DFT results

DFT-LDA run on Rb2CdSn (Cmcm), neutral Rb interstitial, 32-atom cell, from the pure elements (remark: doubtful: it includes the strain energy of another functional's geometry) finished: defect formation enthalpy ΔHf = 0.55 eV
HSEsol run on HfNb5Mn4Ru2 (I4mm), far pair (remark: doubtful: it includes the strain energy of another functional's geometry) finished: defect pairing energy (negative when pairing is favourable) = -0.156 eV
PBEsol+DMFT run on Mn4ZnN3 (P6_3/mmc), Cd(Zn) center, 25% Cd doping finished: largest local d moment surviving at long times in the paramagnet = 4.353 Bohr magnetons, max. instantaneous d moment = 4.437 Bohr magnetons
HSE06+D3 run on SrHI (P4/nmm) finished: lattice constant a = 4.264 Å, c-axis lattice parameter = 8.883 Å [experimental value: a = 4.362, c = 8.433 Å (PbFCl type)]
r2SCAN meta-GGA run on (110) Zr2O surface (Pnnm), 11.4 Å thick film finished: surface energy γ = 2.08 J m⁻²
DFT (PBEsol) run on (010) Zr6IrCu5 surface (Cmmm), 13.6 Å thick film (remark: doubtful: the cells may differ in a second way, such as a distortion that only some of them made, so their differences needn't come from the stated change) finished: surface energy γ = 1.79 J m⁻²
DFT (PBEsol) run on Co3NiSi4 (P4/mmm) finished: DOS near EF (about ±0.4 eV) = 0.661 states/eV per atom, spin polarization near the Fermi level = -17.57 %, largest atomic spin magnetic moment = 0.393 Bohr magnetons
rev-vdW-DF2 run on Ca2RhPt3Sn4 (P-4m2), Va(Ca)⁰ center, 30-atom supercell, elemental reference states (remark: doubtful: it includes the strain energy of another functional's geometry) finished: defect formation enthalpy ΔHf = 3.01 eV
DFT (PBEsol) run on Zr2PdGe2 (C2/m), Si substituting for Ge (next to 1 Ge, 3 Pd and 5 Zr), 1 in 12 finished: ΔE_sub = -0.45 eV
vdW-DF2 run on Ba5Bi2O2 (P4/mmm), H(i)⁰ center, supercell size: 36 atoms (remark: doubtful) finished: calculated largest energy gap near the Fermi level = 0.262 eV
r2SCAN+D3(BJ)-ATM run on Hf4ZrS2Se8 (P3m1), Zr(i)⁰ center, supercell size: 45 atoms (remark: doubtful) finished: total magnetization of the cell = 0.322 Bohr magnetons, largest atomic spin magnetic moment = 0.052 Bohr magnetons
r2SCAN+rVV10 run on 3R-WS2 finished: calculated bandgap = 1.14 eV [experimental value: optical gap = 2.07 eV (3R)]